LDA (VWN) predicts that a two-dimensional crystal of WSSe (space group P-3m1) (1L) has a harmonic mean of the directional hole effective masses of 0.474 m₀.
DFT (PBE) predicts that MgCdHgTe<sub>3</sub> (space group Imm2) has a harmonic mean of the directional hole effective masses of 0.183 m₀.